Computed values

tetragonal uranium cobalt silicide (UCo5Si3) (space group P4/mmm, #123) ((001) biaxial strain, ε = +1.5%) was studied in DFT (r2SCAN) (remark: doubtful), where its V/N equals 13.2 Å3/atom. triclinic C7H7NO3S (space group P-1, #2) (under 4 GPa) was studied in PET-MAD-S 1.6+D3(BJ) (machine-learned potential) (remark: without LO-TO splitting), where its ω_max(Γ) equals 3260 1/cm. Within HSE06+D3, Bi4Se3Te3 (space group R3m) (+0.8% uniaxial strain along [11-20]) is found to have a theoretical minimum vertical band gap of 0.629 eV, a ΔE vs. the undeformed cell of 0.378 meV atom⁻¹ and a longitudinal stress in uniaxial tension (+) or compression (−) of 0.493 GPa. rhombohedral intermetallic BaMgAgGa (space group R3m, #160) (uniaxial [0001] strain of +2.4%) was studied in DFT-PBEsol (remark: doubtful), where its ΔE vs. the undeformed cell equals 2.143 meV atom⁻¹. Within DFT-PBEsol, rhombohedral bismuth vanadium fluoride (BiVF6) (space group R-3, #148) is found to have a D(E) averaged from about 0.2 eV below to about 0.2 eV above EF of 0.947 states/eV per atom, a degree of spin polarisation around EF of 100 % and a maximum local spin moment of 1.842 μB. tetragonal indium bismuth sulfide (In2BiS) (space group P4/mmm, #123) was studied in GAM, where its V/N equals 30.4 Å3/atom. monoclinic C28H16N2 (space group C2/c, #15) (sheared by +3.6% between the [010] and [001] axes) was studied in r2SCAN+D3(BJ)-ATM, where its theoretical minimum vertical band gap equals 1.679 eV. Within MS0, orthorhombic nickel copper oxide (NiCu3O6) (space group Cmmm, #65) (remark: doubtful: it includes the strain energy of another functional's geometry) is found to have a formation energy from the elements of -0.69 eV/atom.